crystal	space group	theory	energy of mixing from AlGa3P4 and AlB3P4 in the P-43m structure [meV/atom]
AlGa2BP4	P-42m	SCAN	64.25